bare, unpassivated (110) RuAl, surface Ru atom (bonded to 6 Al and 4 Ru, and to C of the adsorbate; 0.1 Å above the adsorbate-free surface's top heavy atom; one of 2 alike) beside reacted InMe3 (split into CH3In (on Al and Ru) and 2 × CH3 (on Al and Ru)), adsorbed at an areal density of 1.00/nm²
functional: r2SCAN+rVV10
remark: other products may be lower
minimum Ru–Al bond length: 2.57 Å
maximum bond distance r_max(Ru–Al): 2.64 Å
min. Ru-Ru bond distance: 2.94 Å
d_max(Ru–Ru): 3.03 Å
length of the Ru-C bond to the adsorbed species: 2.27 Å